Simulation summary

a-In–Ga–Zn–O with cation ratio In:Ga:Zn = 2:2:1, In atom (bonded to 5 O and 1 H; to 5 O without the defect; 1.92 Å from the defect) at interstitial H (charge -1; as H on metal; nearest metals In at 1.9 Å, In at 1.9 Å, Zn at 3.0 Å, Ga at 3.3 Å and In at 3.4 Å) by r²SCAN (remark: such values missed their lab check, which had only other elements; a learned potential made the glass; usually not the lowest form at this charge; the sign means little, as η is near 1) → nuclear quadrupole interaction constant C_Q(¹¹⁵In) -174 MHz, electric field gradient asymmetry parameter 0.91